Simulation summary

compound, space group, functional, remark, energy of mixing from CaWO4 and CaSeO4 in the I41/a structure [meV/atom]
Ca2WSeO8, I-4, HSE06, doubtful: it includes the strain energy of another functional's geometry, -0.960